Simulation summary

TaGeSi in I4mm (on the lattice of WGeSi) was studied in DFT (r2SCAN), where its calculated band gap equals 0.00 eV. As measured, unstrained TaGeSi (phase not stated) has a band gap of 0 eV (metallic, no gap).
Within HSE06@PBE, MoSeTe in P-6m2 (-3% biaxial strain in the (0001) plane) is found to have a calculated smallest direct gap of 1.373 eV.
CrNbC in P2/m was studied in SCAN (remark: doubtful: it includes the strain energy of another functional's geometry), where its formation energy equals -0.20 eV per atom.
SrCaTa<sub>2</sub>O<sub>6</sub> in I-42m was studied in DFT (PBE), where its formation energy equals -2.84 eV per atom.